Computed values

Compound & Functional & Remark & Result \\
\hline
a-Te45Ge30Ga25 & r2SCAN with HSE06's shift & a learned potential made the glass; this method failed a lab check: Tauc gap, between like materials & calculated optical band gap Eg from the Tauc plot 0.736 eV \\
amorphous In45Sn34Ga21 oxide & DFT (r2SCAN) & a learned potential made the glass & εs 14.9 \\
amorphous Sn38In32Si30 oxide & r2SCAN with HSE06's shift & a learned potential made the glass & calculated optical band gap Eg from the Tauc plot 2.96 eV; optical constant n at 633 nm 1.885 \\
a-In2O3-ZnO (45 mol% ZnO, balance In2O3) & r2SCAN+rVV10 & a learned potential made the glass & density ρ 6.618 g cm⁻³; tensile modulus 104 GPa; cation coordination number (mean) 5.25; average bond length 2.119 Å; ΔEf -1.72 eV atom⁻¹ \\
a-Hf0.68Zr0.32O1.69N0.21 & r2SCAN+rVV10 & a learned potential made the glass & density ρ 8.257 g cm⁻³; tensile modulus 149 GPa; cation coordination number (mean) 6.26; average bond length 2.122 Å; ΔEf -3.46 eV atom⁻¹ \\
a-Se75Sb20In5 & r2SCAN+rVV10 & a learned potential made the glass & density ρ 4.963 g cm⁻³; tensile modulus 18.1 GPa; average bond length 2.591 Å; ΔEf -0.121 eV atom⁻¹ \\
a-In2O3-SnO2-Ga2O3 (29.3 mol% In2O3 and 13.6 mol% Ga2O3, balance SnO2) & r2SCAN with HSE06's shift & a learned potential made the glass & optical constant n at 633 nm 2.069 \\
a-Si0.56Mg0.44O0.73N0.55 & DFT (r2SCAN) & a learned potential made the glass & εs 8.72 \\
a-Si74H17O9 (density 2.054 g/cm³) & DFT (r2SCAN) & a learned potential made the glass & εs 10.9 \\
a-HfO2-ZrO2-Sc2O3 (molar ratio 48.1:42.6:9.3) & r2SCAN with HSE06's shift & a learned potential made the glass & calculated optical band gap Eg from the Tauc plot 5.30 eV; optical constant n at 633 nm 2.099 \\
amorphous Hf54La46 oxynitride with 14% N & r2SCAN with HSE06's shift & a learned potential made the glass & calculated optical band gap Eg from the Tauc plot 4.09 eV; optical constant n at 633 nm 2.165 \\
a-S58As37Ag5 & DFT (r2SCAN) & a learned potential made the glass & εs 11.4 \\
a-Te35Se29Ge21P15 & r2SCAN+rVV10 & a learned potential made the glass & density ρ 4.646 g cm⁻³; tensile modulus 20.0 GPa; ⟨CN⟩ 2.60; average bond length 2.486 Å; ΔEf -0.00546 eV atom⁻¹ \\
a-Y2O3-TiO2-La2O3 (molar ratio 57.6:30.5:11.9) & DFT (r2SCAN) & a learned potential made the glass & εs 20.0 \\
a-Al0.55La0.45O1.04N0.31 & r2SCAN+rVV10 & a learned potential made the glass & density ρ 4.893 g cm⁻³; tensile modulus 104 GPa; cation coordination number (mean) 5.23; average bond length 2.213 Å; ΔEf -2.96 eV atom⁻¹ \\
a-As39S33Sb28 & r2SCAN with HSE06's shift & a learned potential made the glass & optical constant n at 1550 nm 3.570 \\